First-principles data

Compound	Theory	Remark	Result
film of cubic Ca(100) on chalcopyrite CaGeN₂(001)	r²SCAN+rVV10	this method failed a lab check: work of separation	work of separation 2.37 J/m²
Im-3m Na(110) on Cmcm LaRh(010)	r²SCAN+rVV10	-	work of separation 0.671 J/m²; shortest distance across 3.14 Å; contact potential 0.0643 eV
film of cubic CeO₂(111) on orthorhombic Y₃TaO₇(110)	r²SCAN+rVV10	-	work of separation 2.06 J/m²; shortest distance across 2.21 Å; interface dipole 0.450 eV
film of fcc Ni(100) on cubic TaN(100)	r²SCAN+rVV10	-	work of separation 3.37 J/m²; shortest distance across 2.23 Å; contact potential 1.90 eV
R-3m Ca2AsI(10-14) on F-43m InSb(110)	r²SCAN+rVV10	-	work of separation 0.550 J/m²; shortest distance across 2.73 Å; interface dipole -0.948 eV
film of cubic AlAs(110) on perovskite KMgH₃(110)	r²SCAN+rVV10	-	work of separation 1.25 J/m²; shortest distance across 1.69 Å; interface dipole 1.46 eV
film of rhombohedral KYS₂(101̄4) on cubic ZnSe(110)	r²SCAN+rVV10	-	work of separation 0.538 J/m²; shortest distance across 2.39 Å; interface dipole -1.35 eV
P21/m MoTe2(001) on P63/m LaBr3(10-11)	r²SCAN+rVV10	this method failed a lab check: work of separation	work of separation 0.179 J/m²
film of rhombohedral MgPdF₆(0001) on hexagonal WSe₂(0001)	r²SCAN+rVV10	-	work of separation 0.483 J/m²; shortest distance across 2.86 Å; interface dipole 3.15 eV
film of Ta(110) on Ta₂O₅(110) (B-type pentoxide structure)	r²SCAN+rVV10	this method failed a lab check: a work of adhesion's change between two substrates	work of separation 2.00 J/m²; work of adhesion (at most twice the metal's surface energy) 2.00 J/m²; contact angle 108 degrees
Fm-3m Au(111) on P-3m1 HfSe2(0001)	r²SCAN+rVV10	this method failed a lab check: work of separation	work of separation 0.585 J/m²
film of cubic TiPtGe(110) on tetragonal CuInSe₂(110)	r²SCAN+rVV10	-	work of separation 2.14 J/m²; shortest distance across 2.38 Å; interface dipole -0.139 eV
P-4m2 InGaAs2(100) [zincblende (110)] on Fd-3m Ge(110)	r²SCAN+rVV10	-	work of separation 2.03 J/m²; shortest distance across 2.44 Å; interface dipole -0.0671 eV
film of rock-salt PaN(100) on cubic ScAs(100)	r²SCAN+rVV10	-	work of separation 1.64 J/m²; shortest distance across 2.91 Å; contact potential -1.59 eV
R-3m NaYS2(10-14) on I4/mmm Ba4As2O(001)	r²SCAN+rVV10	-	work of separation 0.526 J/m²; shortest distance across 3.01 Å; interface dipole 0.915 eV
film of tetragonal Ta₂B(101) on tetragonal CuGaSe₂(110)	r²SCAN+rVV10	this method failed a lab check: work of separation	work of separation 2.76 J/m²
film of monoclinic SrBi₂O₄(100) on antifluorite Na₂O(110)	r²SCAN+rVV10	-	work of separation 0.378 J/m²; shortest distance across 2.43 Å; interface dipole 0.405 eV
film of B2 YAg(110) on trigonal Ge₂Sb₂Te₅(0001)	r²SCAN+rVV10	this method failed a lab check: work of separation	work of separation 1.32 J/m²
film of vacancy-ordered double perovskite Cs₂ZrCl₆(110) on cubic PbSe(110)	r²SCAN+rVV10	-	work of separation 0.156 J/m²; shortest distance across 3.37 Å; interface dipole -0.126 eV
film of TiN(001) on Ta₂C(011̄1) (anti-CdI2 structure)	r²SCAN+rVV10	-	work of separation 2.90 J/m²; work of adhesion (at most twice the metal's surface energy) 2.90 J/m²; contact angle 51.3 degrees; spacing 2.11 Å
I4/mcm Ta5Si3(110) on Cmcm CrB(021)	r²SCAN+rVV10	-	work of separation 5.77 J/m²; shortest distance across 2.32 Å; contact potential -0.642 eV
film of tetragonal MoSi₂(001) on triclinic HfZrO₄(001) [baddeleyite (001)]	r²SCAN+rVV10	this method failed a lab check: work of separation	work of separation 1.61 J/m²
film of cubic LaPd₃(110) on orthorhombic CuTe(001)	r²SCAN+rVV10	-	work of separation 1.45 J/m²; shortest distance across 2.55 Å; contact potential -0.359 eV
film of hexagonal LiO(0001) on cuprite Cu₂O(111)	r²SCAN+rVV10	-	work of separation 1.46 J/m²; shortest distance across 1.77 Å; interface dipole -2.35 eV
P6/mmm LaZn5(11-21) on Pnma Mg2SiO4(010)	r²SCAN+rVV10	this method failed a lab check: work of separation	work of separation 1.49 J/m²
Fm-3m LiI(100) on Fm-3m PbS(100)	r²SCAN+rVV10	-	work of separation 0.484 J/m²; shortest distance across 2.58 Å; interface dipole 0.865 eV
I-4 ZnIn2Se4(100) on F-43m BeTe(110)	r²SCAN+rVV10	-	work of separation 0.425 J/m²; shortest distance across 2.18 Å; interface dipole 0.0514 eV
film of TiSi₂(010) [Cmcm] on tetragonal BaSe₃(001)	r²SCAN+rVV10	this method failed a lab check: work of separation	work of separation 2.00 J/m²
film of hexagonal Cr₂AlC(0001) on tetragonal Nb₅Te₄(110)	r²SCAN+rVV10	-	work of separation 2.63 J/m²; shortest distance across 2.53 Å; contact potential 0.863 eV
film of tetragonal RbAgO(100) on tetragonal AgGaS₂(103)	r²SCAN+rVV10	-	work of separation 0.973 J/m²; shortest distance across 1.81 Å; interface dipole -2.98 eV
C2/c Ba2ZnO3(001) on Pnma CsPbBr3(010)	r²SCAN+rVV10	-	work of separation 1.11 J/m²; shortest distance across 2.18 Å; interface dipole -2.63 eV
film of cubic Li₂S(111) on cubic BaSnO₃(100), fit 2	r²SCAN+rVV10	-	work of separation 1.12 J/m²; shortest distance across 1.99 Å; interface dipole -0.652 eV